- SiF4 adsorbed on Si-terminated ZrSi2(021) (axes c < a < b): rev-vdW-DF2 (remark: this method missed its lab check on binding energies) harmonic free energy of adsorption at 10 Pa (200 °C) 0.86 eV, harmonic free energy of adsorption at 10 Pa (300 °C) 1.07 eV, harmonic free energy of adsorption at 10 Pa (400 °C) 1.28 eV
- RuCl3 adsorbed at the Ru/Si-terminated (110) face of CsCl-type RuSi: r2SCAN+rVV10//rev-vdW-DF2 (remark: the same calculation in rev-vdW-DF2 missed its lab check on binding energies) harmonic free energy of adsorption at 10 Pa (200 °C) -2.69 eV, harmonic free energy of adsorption at 10 Pa (300 °C) -2.38 eV, harmonic free energy of adsorption at 10 Pa (400 °C) -2.08 eV
- CH3CH2CHCH2 adsorbed on Ru(10-15): optB88-vdW//rev-vdW-DF2 (remark: the same calculation in rev-vdW-DF2 missed its lab check on binding energies) harmonic free energy of adsorption at 10 Pa (200 °C) -0.62 eV, harmonic free energy of adsorption at 10 Pa (300 °C) -0.35 eV, harmonic free energy of adsorption at 10 Pa (400 °C) -0.07 eV
- C2H4 adsorbed on the Pt (111) facet: r2SCAN+rVV10//rev-vdW-DF2 (remark: the same calculation in rev-vdW-DF2 missed its lab check on binding energies) harmonic free energy of adsorption at 10 Pa (200 °C) -0.50 eV, harmonic free energy of adsorption at 10 Pa (300 °C) -0.25 eV, harmonic free energy of adsorption at 10 Pa (400 °C) 0.00 eV
- Si2Cl6 adspecies on the Si termination of NiSi2(111): optB88-vdW//rev-vdW-DF2 (remark: the same calculation in rev-vdW-DF2 missed its lab check on binding energies) harmonic free energy of adsorption at 10 Pa (200 °C) 0.66 eV, harmonic free energy of adsorption at 10 Pa (300 °C) 0.92 eV, harmonic free energy of adsorption at 10 Pa (400 °C) 1.17 eV
- WH2Cp2 adsorbed on W(110): RPBE//rev-vdW-DF2 (remark: the same calculation in rev-vdW-DF2 missed its lab check on binding energies; some starts fell apart, so it may be short-lived) harmonic free energy of adsorption at 10 Pa (200 °C) -1.54 eV, harmonic free energy of adsorption at 10 Pa (300 °C) -1.25 eV, harmonic free energy of adsorption at 10 Pa (400 °C) -0.97 eV
- Al(CH3CH(CH2)CH3)2Cp adsorbed on Al-terminated Al3Ti(110): r2SCAN+rVV10//rev-vdW-DF2 (remark: the same calculation in rev-vdW-DF2 missed its lab check on binding energies) harmonic free energy of adsorption at 10 Pa (200 °C) 0.60 eV, harmonic free energy of adsorption at 10 Pa (300 °C) 0.90 eV, harmonic free energy of adsorption at 10 Pa (400 °C) 1.18 eV
- adsorption system SiH3OC(CH3)(CHC(CH3)(O)) on molybdenum (110): rev-vdW-DF2 (remark: this method missed its lab check on binding energies; a lower, chelated state may have been missed; some starts fell apart, so it may be short-lived) harmonic free energy of adsorption at 10 Pa (200 °C) -2.93 eV, harmonic free energy of adsorption at 10 Pa (300 °C) -2.60 eV, harmonic free energy of adsorption at 10 Pa (400 °C) -2.28 eV
- CO adsorbed on the Rh (211) facet: RPBE//rev-vdW-DF2 (remark: the same calculation in rev-vdW-DF2 missed its lab check on binding energies) harmonic free energy of adsorption at 10 Pa (200 °C) -0.60 eV, harmonic free energy of adsorption at 10 Pa (300 °C) -0.37 eV, harmonic free energy of adsorption at 10 Pa (400 °C) -0.15 eV
- atomic F adsorbed on Mo/Si-terminated tetragonal MoSi2(110): rev-vdW-DF2 (remark: this method missed its lab check on binding energies) harmonic free energy of adsorption at 10 Pa (200 °C) -3.95 eV, harmonic free energy of adsorption at 10 Pa (300 °C) -3.74 eV, harmonic free energy of adsorption at 10 Pa (400 °C) -3.54 eV
- TiI3 adsorbate on the Si/Ti-terminated Ti5Si3(0001) facet: rev-vdW-DF2 (remark: this method missed its lab check on binding energies) harmonic free energy of adsorption at 10 Pa (200 °C) -3.50 eV, harmonic free energy of adsorption at 10 Pa (300 °C) -3.21 eV, harmonic free energy of adsorption at 10 Pa (400 °C) -2.93 eV
- surface-bound CH3CHCH2 on IrSi (011) in the b < a < c axis setting, Si-terminated: optB88-vdW//rev-vdW-DF2 (remark: the same calculation in rev-vdW-DF2 missed its lab check on binding energies) harmonic free energy of adsorption at 10 Pa (200 °C) 0.27 eV, harmonic free energy of adsorption at 10 Pa (300 °C) 0.55 eV, harmonic free energy of adsorption at 10 Pa (400 °C) 0.83 eV
- c-C(CH3)CH2CH2CH2CH on Al3Sc(111) with mixed Al/Sc termination: r2SCAN+rVV10//rev-vdW-DF2 (remark: the same calculation in rev-vdW-DF2 missed its lab check on binding energies) harmonic free energy of adsorption at 10 Pa (200 °C) 0.57 eV, harmonic free energy of adsorption at 10 Pa (300 °C) 0.82 eV, harmonic free energy of adsorption at 10 Pa (400 °C) 1.07 eV
- iPr-dad adsorbed on Co/Si-terminated CoSi(100), iPr-dad: 1,4-diisopropyl-1,4-diazabutadiene: r2SCAN+rVV10//rev-vdW-DF2 (remark: the same calculation in rev-vdW-DF2 missed its lab check on binding energies; the energy of spin polarization is rev-vdW-DF2's; the slab's lower magnetic state isn't used) harmonic free energy of adsorption at 10 Pa (200 °C) -1.60 eV, harmonic free energy of adsorption at 10 Pa (300 °C) -1.27 eV, harmonic free energy of adsorption at 10 Pa (400 °C) -0.95 eV
- BH2N(C(CH3)(NCH3))(CH3) on a (0001)-oriented Co surface: rev-vdW-DF2 (remark: this method missed its lab check on binding energies) harmonic free energy of adsorption at 10 Pa (200 °C) -0.85 eV, harmonic free energy of adsorption at 10 Pa (300 °C) -0.53 eV, harmonic free energy of adsorption at 10 Pa (400 °C) -0.21 eV
- surface-bound CH3 on PtSi (011) in the b < a < c axis setting, Si-terminated: r2SCAN+rVV10//rev-vdW-DF2 (remark: the same calculation in rev-vdW-DF2 missed its lab check on binding energies) harmonic free energy of adsorption at 10 Pa (200 °C) -1.83 eV, harmonic free energy of adsorption at 10 Pa (300 °C) -1.60 eV, harmonic free energy of adsorption at 10 Pa (400 °C) -1.36 eV
- Ni(tmeda)Cl2 adsorbed on Al/Ni-terminated NiAl(110), tmeda: tetramethylethylenediamine: optB88-vdW//rev-vdW-DF2 (remark: the same calculation in rev-vdW-DF2 missed its lab check on binding energies) harmonic free energy of adsorption at 10 Pa (200 °C) -0.49 eV, harmonic free energy of adsorption at 10 Pa (300 °C) -0.24 eV, harmonic free energy of adsorption at 10 Pa (400 °C) 0.02 eV
- AlF2I adsorbate on the Al/Co-terminated CoAl(110) facet: rev-vdW-DF2 (remark: this method missed its lab check on binding energies; a pose with a barely broken bond is lower; some starts fell apart, so it may be short-lived) harmonic free energy of adsorption at 10 Pa (200 °C) -0.53 eV, harmonic free energy of adsorption at 10 Pa (300 °C) -0.26 eV, harmonic free energy of adsorption at 10 Pa (400 °C) 0.01 eV
- Si2Cl6 adsorbed on the Si-terminated TiSi(210) surface (b < c < a): rev-vdW-DF2 (remark: this method missed its lab check on binding energies) harmonic free energy of adsorption at 10 Pa (200 °C) 0.35 eV, harmonic free energy of adsorption at 10 Pa (300 °C) 0.62 eV, harmonic free energy of adsorption at 10 Pa (400 °C) 0.88 eV
- CH3CCH adsorbed on Al/Rh-terminated RhAl(110): RPBE//rev-vdW-DF2 (remark: the same calculation in rev-vdW-DF2 missed its lab check on binding energies) harmonic free energy of adsorption at 10 Pa (200 °C) -0.14 eV, harmonic free energy of adsorption at 10 Pa (300 °C) 0.13 eV, harmonic free energy of adsorption at 10 Pa (400 °C) 0.39 eV
- AlHCl2 adsorbed on the Al-terminated (110) surface of γ-TiAl: r2SCAN+rVV10//rev-vdW-DF2 (remark: the same calculation in rev-vdW-DF2 missed its lab check on binding energies; the slab's lower magnetic state isn't used) harmonic free energy of adsorption at 10 Pa (200 °C) -0.86 eV, harmonic free energy of adsorption at 10 Pa (300 °C) -0.60 eV, harmonic free energy of adsorption at 10 Pa (400 °C) -0.34 eV
- CpH adsorbed on Si-terminated MnP-type RhSi(011) (axes b < a < c): r2SCAN+rVV10//rev-vdW-DF2 (remark: the same calculation in rev-vdW-DF2 missed its lab check on binding energies) harmonic free energy of adsorption at 10 Pa (200 °C) -0.57 eV, harmonic free energy of adsorption at 10 Pa (300 °C) -0.29 eV, harmonic free energy of adsorption at 10 Pa (400 °C) 0.00 eV
- Hdmap adsorbed on Ni-terminated δ-Ni2Si(100) (axes b < a < c), Hdmap: 1-dimethylamino-2-propanol: rev-vdW-DF2 (remark: this method missed its lab check on binding energies) harmonic free energy of adsorption at 10 Pa (200 °C) -0.30 eV, harmonic free energy of adsorption at 10 Pa (300 °C) 0.00 eV, harmonic free energy of adsorption at 10 Pa (400 °C) 0.29 eV
- CH3F adsorbate on the Al/Ir-terminated IrAl(110) facet: r2SCAN+rVV10//rev-vdW-DF2 (remark: the same calculation in rev-vdW-DF2 missed its lab check on binding energies) harmonic free energy of adsorption at 10 Pa (200 °C) 0.69 eV, harmonic free energy of adsorption at 10 Pa (300 °C) 0.90 eV, harmonic free energy of adsorption at 10 Pa (400 °C) 1.10 eV
- Al(CH3CH(CH2)CH3)3 adsorbed on Al-terminated θ-CuAl2(001): optB88-vdW//rev-vdW-DF2 (remark: the same calculation in rev-vdW-DF2 missed its lab check on binding energies; some starts fell apart, so it may be short-lived) harmonic free energy of adsorption at 10 Pa (200 °C) 0.00 eV, harmonic free energy of adsorption at 10 Pa (300 °C) 0.29 eV, harmonic free energy of adsorption at 10 Pa (400 °C) 0.58 eV
- cyclo[C(CHCH3)CHCHCHCH] adsorbed on Ni(111): rev-vdW-DF2 (remark: this method missed its lab check on binding energies) harmonic free energy of adsorption at 10 Pa (200 °C) -1.42 eV, harmonic free energy of adsorption at 10 Pa (300 °C) -1.12 eV, harmonic free energy of adsorption at 10 Pa (400 °C) -0.83 eV
- SiBrCl3 adspecies on the Si termination of Mo3Si(110): rev-vdW-DF2 (remark: this method missed its lab check on binding energies; an adsorbed state has a lower form, perhaps behind a barrier) harmonic free energy of adsorption at 10 Pa (200 °C) 0.74 eV, harmonic free energy of adsorption at 10 Pa (300 °C) 0.99 eV, harmonic free energy of adsorption at 10 Pa (400 °C) 1.24 eV
- TaI4 adspecies on the Al termination of Al3Ta(110): RPBE//rev-vdW-DF2 (remark: the same calculation in rev-vdW-DF2 missed its lab check on binding energies) harmonic free energy of adsorption at 10 Pa (200 °C) -0.52 eV, harmonic free energy of adsorption at 10 Pa (300 °C) -0.23 eV, harmonic free energy of adsorption at 10 Pa (400 °C) 0.05 eV
- AlCl adsorbed on Cu(111): r2SCAN+rVV10//rev-vdW-DF2 (remark: the same calculation in rev-vdW-DF2 missed its lab check on binding energies) harmonic free energy of adsorption at 10 Pa (200 °C) -1.49 eV, harmonic free energy of adsorption at 10 Pa (300 °C) -1.26 eV, harmonic free energy of adsorption at 10 Pa (400 °C) -1.03 eV
- adsorbed MoF6 on β-phase Mo2N(001) with a mixed Mo–N termination: r2SCAN+rVV10//rev-vdW-DF2 (remark: the same calculation in rev-vdW-DF2 missed its lab check on binding energies; may include the slab's own magnetism) harmonic free energy of adsorption at 10 Pa (200 °C) -3.77 eV, harmonic free energy of adsorption at 10 Pa (300 °C) -3.52 eV, harmonic free energy of adsorption at 10 Pa (400 °C) -3.27 eV
- cyclo[CH2CH2CH2CH2CH2CH2] adsorbed on Ir(211): optB88-vdW//rev-vdW-DF2 (remark: the same calculation in rev-vdW-DF2 missed its lab check on binding energies) harmonic free energy of adsorption at 10 Pa (200 °C) 0.15 eV, harmonic free energy of adsorption at 10 Pa (300 °C) 0.38 eV, harmonic free energy of adsorption at 10 Pa (400 °C) 0.61 eV
- SiH2Cl2 on a ScSi(010) surface terminated by both Sc and Si atoms (indexed with c < a < b): RPBE//rev-vdW-DF2 (remark: the same calculation in rev-vdW-DF2 missed its lab check on binding energies; some starts fell apart, so it may be short-lived) harmonic free energy of adsorption at 10 Pa (200 °C) -0.39 eV, harmonic free energy of adsorption at 10 Pa (300 °C) -0.16 eV, harmonic free energy of adsorption at 10 Pa (400 °C) 0.07 eV